Simulation summary

crystal  space group  case  functional  remark  result  observed
KIF  I4/mmm  -  PBEsol  -  V/N 27.0 Å³/atom  -
Ta$_{2}$Cd  I4/mmm  -  r²SCAN  -  density of states N(E) averaged over approximately E$_{F}$ ± 0.2 eV 1.016 states/eV per atom; mean Fermi velocity ⟨v$_{F}$⟩ 3.450 10⁵ m/s; C11 181.6 GPa; C12 189.7 GPa; C13 108.2 GPa; C33 179.9 GPa  -
Pb$_{2}$Sn$_{2}$S$_{3}$Te  Cm  -  HSE06  -  computed band gap E$_{g}$ 0.29 eV  -
Pt$_{2}$NiCo$_{3}$  C2/m  -  PET-OMat-S (machine-learned potential)  -  lowest zone-centre optic mode frequency (negative when imaginary) 97.80 cm⁻¹  -
CdGeP$_{2}$  P$\bar{4}$m2  -  mTASK  -  absorption edge at α = 10 μm⁻¹ 2.432 eV; reflectance R at λ = 589 nm 25.76 %; refractive index at a wavelength of 589 nm 3.025; imaginary refractive index (589 nm) 0.316; refractive index at a wavelength of 193 nm 2.143; imaginary refractive index (193 nm) 2.161  CdGeP2 (chalcopyrite, I-42d): refractive index 3.15 (at 10600 nm)
In5Ga3P8  C2/m  -  LDA  doubtful  density of states N(E) averaged over approximately E$_{F}$ ± 0.4 eV 0.463 states/eV per atom  -
Sr$_{2}$PdCoSi$_{2}$  P$\bar{4}$m2  -  PBEsol  -  lowest zone-centre optic mode frequency (negative when imaginary) 94.09 cm⁻¹  -
WRu$_{3}$CoSi$_{5}$  P4mm  (001) biaxial strain, ε = +1.2%  PET-OMat-S (machine-learned potential)  -  V/N 12.8 Å³/atom  -
InAl$_{3}$AsSb$_{3}$  R3m  -  PBEsol  -  electron effective mass 0.05 m₀  -
Nb$_{2}$V$_{3}$Fe  R$\bar{3}$m  (0001) biaxial strain, ε = +1.6%  AM05  -  density of states N(E) averaged over approximately E$_{F}$ ± 0.2 eV 0.957 states/eV per atom  -
SnPt$_{2}$S$_{3}$Se$_{3}$  P3m1  -  vdW-DF-C09  -  E$_{f}$ -0.42 eV/atom  -
Bi$_{3}$NbO$_{7}$  C222$_{1}$  (010) biaxial strain, ε = +2.4%  r²SCAN  -  V/N 15.3 Å³/atom  -